Calculated properties

* SiH2Cl adsorbed on Si-terminated MnP-type RhSi(011) (axes b < a < c) precovered with 4.4 CH2CHCH2 per nm², 1.58 nm² cell: RPBE//rev-vdW-DF2 (remark: the same calculation in rev-vdW-DF2 missed its lab check on clean surfaces; the layer rearranges into a higher form than its reference, and a lower one may exist) formation energy (against SiH4(g), HCl(g) and H2(g)) -0.33 eV
* rock salt MgO, magnesium vacancy adjacent to nitrogen at the oxygen position, charge +1, spin 1, about Cs symmetry, nucleus: O with 6 Mg at 2.09 to 2.18 Å, 2.81 Å from the atom with the most spin, mean of 2 alike: PBEsol on HSE06 geometries isotropic ¹⁷O hyperfine coupling a -0.97 MHz, axial ¹⁷O hyperfine coupling b (A∥ = a + 2b) -1.99 MHz, quadrupole coupling eQVzz/h of ¹⁷O 0.55 MHz, net spin on the atom (in its Voronoi cell) 0.022 electrons